Simulation summary

1. V2TiSb [No. 131]: PBE net spin moment 0.00 μB per atom
2. BeSiO3 [R-3c]: r²SCAN net spin moment 0.00 μB per atom
3. VSiF6 [No. 149]: r2SCAN+U net spin moment 0.00 μB per atom
4. NbTaSi [No. 62]: PBE net spin moment 0.00 μB per atom
5. BeF2 [No. 122]: r²SCAN net spin moment 0.00 μB per atom
6. InNi2Ti2 [No. 136]: r²SCAN net spin moment 0.00 μB per atom
7. AuBiSb [C2]: r²SCAN net spin moment 0.00 μB per atom
8. Mg3BaTe4 [No. 121]: r²SCAN net spin moment 0.00 μB per atom
9. OsMgLaSi2 [No. 129]: PBE net spin moment 0.00 μB per atom
10. Li3AlF6 [R3]: PBE net spin moment 0.00 μB per atom
11. Ba2Fe2O5 [C2]: r2SCAN+rVV10 net spin moment 0.00 μB per atom
12. Ga5Fe11Mn4 [No. 87]: r²SCAN net spin moment 2.18 μB per atom